Calculated properties

Compound; System; Method; Remark; Result
missing O atom near the interface of amorphous Al₂O₃ with amorphous InGaZn₄O₇; 1.4 Å into the amorphous InGaZn4O7 from interface 2, at a site bonded to 2 In + 2 Zn; HISS; "one site in one model; a metastable level in HSE06; the glass itself may hold the carrier; not converged with the cell's size; a lower structure may be missing; the same calculation in HSE06 missed its lab check"; (+2/+1) charge transition level above the VBM of amorphous InGaZn₄O₇ 3.34 eV
β-Si₃N₄(0001) surface with 6.0 NH₂ and 6.0 NH groups per nm²; "Cl atom (in Cl3Hf; bonded to Hf; accepting an H bond from N; one of 2 alike) of the adsorbed product of the step N-H* + HfCl4 → N-HfCl3* + HCl, coverage 0.67 per nm²"; r2SCAN ΔSCF on r2SCAN+rVV10 geometries; "not checked against measurements; the product may have lower forms"; "Cl 2p3/2 CLS vs. Hf-bonded Cl in gas-phase HfCl₄ -4.55 eV; Cl 2p3/2 XPS shift due to initial-state effects, relative to Hf-bound Cl in HfCl₄ vapor -3.47 eV; final-state effect on the Cl 2p3/2 core-electron binding energy shift from Cl bonded to Hf in gaseous HfCl₄ -1.08 eV"
gas-phase dissociative electron attachment e⁻ + AlMe2Et → AlMe2 + C2H5⁻; -; PBE0-D3(BJ)//ωB97X-D3(BJ); not checked against measurements; 0 K thermochemical threshold energy 3.49 eV
silicon (100) surface, 2×1 dimer reconstruction, with one hydrogen atom on each dimer atom; bis(cyclopentadienyl)dimethylhafnium adsorbed, 1.18 nm² cell; r2SCAN+rVV10; not checked against measurements; molecular ΔE_ads (negative for binding) -0.52 eV
two-atom system of uncharged B and Mg in free space; lowest electronic state found, spin-unrestricted; scalar-relativistic r2SCAN; -; "expectation value of S² at a separation of 0.7 Å 3.76; expectation value of S² at a separation of 0.8 Å 3.76; expectation value of S² at a separation of 0.9 Å 3.76; expectation value of S² at a separation of 1 Å 3.76; expectation value of S² at a separation of 1.1 Å 3.76; expectation value of S² at a separation of 1.2 Å 3.76"
plasma-free ALD of Ru metal on Ru(0001) with the ethyl complex CpRu(CO)2(C2H5) and HCHO; doses: 10 Pa for 2 s then 100 Pa for 10 s, with 5 s purges; a mean-field microkinetic model on optB88-vdW//rev-vdW-DF2 (worse than guessing on published processes); "this model missed its lab check; the model has no sink for the precursor's carbon, so any that stays limits growth; no growth of Ru, with solid C favoured; that may be false, as this functional puts deposition too far uphill"; "net areal density of Ru atoms added per cycle at 100 °C 0.00 atoms/nm²; net areal density of Ru atoms added per cycle at 200 °C 0.00 atoms/nm²; net areal density of Ru atoms added per cycle at 300 °C 0.00 atoms/nm²; net areal density of Ru atoms added per cycle at 400 °C 0.00 atoms/nm²"
outward diffusion of H at the Rh(100) surface; 1.7 H atoms/nm², from its most stable site up to 2.15 Å deep to that on the surface; rev-vdW-DF2; -; "overall ΔE‡ (no ZPE correction) 0.29 eV; shift in activation energy due to zero-point vibrations 0.06 eV; pre-exponential factor at 300 °C 6.7e+12 s⁻¹"
bare Cu(111) slab; "reaction Ru(EtCp)2 → C14H17Ru* + H* (by C-H scission; Ru(EtCp)2 = bis(ethylcyclopentadienyl)ruthenium) at a full inhibitor layer of butylphosphonic acid (bound by BuPO3H2 → PC4H10O3* + ½ H2; 5.4 per nm²), 1.48 nm² cell, gas at 10 Pa"; transition-state theory on rev-vdW-DF2//r2SCAN+rVV10; "not checked against measurements; a surface atom is drawn up, over an unknown barrier; from a constrained structure, not a true saddle; the final products' energy is unknown; with estimated vibrations"; "log10 of the site-normalised net rate (s⁻¹) at 150 °C, parallel reactions not considered -33.1; log10 of the site-normalised net rate (s⁻¹) at 250 °C, parallel reactions not considered -26.9; log10 of the site-normalised net rate (s⁻¹) at 350 °C, parallel reactions not considered -22.6"